Calculations on the reaction Si2H6* → SiH3SiH2* + H* on Si-terminated IrSi(011) (axes b < a < c) precovered with 2.5 CH2CHCH2 per nm² (1.57 nm² cell) with harmonic transition-state theory on optB88-vdW//rev-vdW-DF2 (remark: the same calculation in rev-vdW-DF2 missed its lab check on clean surfaces' barriers; the saddle has no imaginary mode on a rigid slab; the saddle is mainly another motion than the bond's breaking) yield a 300 °C reverse rate constant per site at unit coverages, log10(k/s⁻¹) of -3.3 and a common logarithm of the reaction probability per surface collision from the gas phase at 300 °C, layer blocking not included of -1.4.
With DFT-HSE06, we obtain for Al-site Ir in wurtzite AlN (charge -2, spin 1, about C3v symmetry, nucleus: Al with 4 N at 1.82 to 1.91 Å, 3.48 Å from the atom with the most spin, mean of 3 alike) (remark: the isotropic part lacks core polarization) an isotropic component of the aluminum-27 hyperfine interaction of -2.55 MHz and a ²⁷Al dipolar hyperfine coupling b (A∥ = a_iso + 2b) of 0.32 MHz.
Calculations on an intermediate of the gas-phase ligand exchange Sc(N(CH3)2)3 + AlCl3 → Sc(N(CH3)2)2Cl + Al(N(CH3)2)Cl2 (singlet, with both the old and the new bonds) with PW6B95-D3(BJ)//ωB97X-D3(BJ) (remark: not checked against measurements) yield a ΔH(298 K) relative to separated reactants of -273.2 kJ/mol.
Calculations on a C atom (in a molecule with no bond to the surface; bonded to 2 H, C and Ru; one of 2 alike) of intact adsorbed tricarbonyl(2,3-dimethylbutadiene)ruthenium on amorphous Al2O3 with 7.2 OH per nm² (coverage 0.90 per nm²) with PBEsol ΔSCF on r²SCAN+rVV10 geometries (remark: not checked against measurements; one small patch, and a learned potential made the glass; the surface is metastable, as it has a lower form) yield a core-level C 1s binding-energy shift (relative to C bonded to 2 H, C and Ru in gaseous Ru(dmbd)(CO)3) of -0.53 eV.
Calculations on an adsorbed Ir monomer on Al(111) stretched biaxially by 1.5% with DFT-PBEsol (remark: the same calculation in r2SCAN+rVV10 missed its lab check on metal adatoms; the adatom is metastable, as it's lower once it enters or rearranges the surface; it's partly embedded in the top layer) yield an E_ads (vs. isolated atom, negative = bound) of -7.888 eV.
With r²SCAN on r²SCAN+rVV10 geometries, we obtain for the reaction Ti-O + NH3 → Ti-NH2 + H-O of one molecule with one Ti-O bond in SrTiO3 in the amorphous state (at one 1.98 Å bond picked for a low transition state and for a low product, with the attacked Ti bonded to 5 O, and the leaving O to 3 Ti and 1 Sr at angles of 96°, 107° and 156° to the bond) (remark: not checked against measurements; a learned potential made the glass; other bonds change too; the search is unsure in glasses with a metal) an energy of the pre-reaction complex relative to the gas-phase molecule and the bare glass of 0.25 eV.
With r²SCAN+rVV10//rev-vdW-DF2, we obtain for O atom transfer from adsorbed CH3C(O)CHC(CH2)O to the Al-terminated Ni2Al3(10-11) surface, leaving CH3CCHC(CH2)O* (remark: the same calculation in rev-vdW-DF2 missed its lab check) an activation energy from the adsorbed reactant of 0.51 eV.
Calculations on O-site C adjacent to Hf-site La in HfO4Zr (Pc, no. 7) (polar orthorhombic phase, Hf and Zr in alternate (001) planes, charge -1, at a 4-fold site of O, C1 symmetry, local vibrational mode: the only one, an asymmetric Zr-C-Hf stretch) with PBEsol at r²SCAN's lattice (remark: its lab check passed, but had no case like this) yield a harmonic frequency ω of 841 cm-1.